DFT results

GaAl2P3 (No. 156), at p = 1 GPa by r2SCAN → change in volume -1.081 %
AuAsS (Cm) by TM (remark: doubtful) → density of states within about 0.2 eV of the Fermi level 0.411 states/eV per atom
NbVW (No. 74) by r2SCAN → electron-phonon coupling constant λ 0.263, electrons' mean free path at 300 K 11.73 nm
CsScO2 (P63/mmc) by r2SCAN → formation energy -2.83 eV/atom
Ag2HgSbTe4 (No. 121) by mTASK → density of states within about 0.2 eV of the Fermi level 0.395 states/eV per atom
RbKCaSnO4 (No. 10), (001) plane strained biaxially by -1.5% by PBEsol → calculated band gap 2.24 eV
B2 CoGa by PBEsol+DMFT → largest lasting moment of a d shell in the paramagnet 0.207 μB, largest instantaneous moment of a d shell 1.370 μB, mass enhancement of the quasiparticles 1.482
Mg2Al2S3Te2 (No. 164), at p = 4.5 GPa by DD-RSH-CAM+SOC → calculated band gap 2.69 eV